hybrid DFT (HSE06) predicts that InMnGaF6 (P312) (+3% biaxial strain in the (0001) plane) (remark: without LO-TO splitting) has an ω_max(Γ) of 500 cm-1.

vdW-DF-cx predicts that 1T-niobium(IV) selenide (P3̄m1, trigonal) (remark: without LO-TO splitting) has an ω_max(Γ) of 308 cm-1.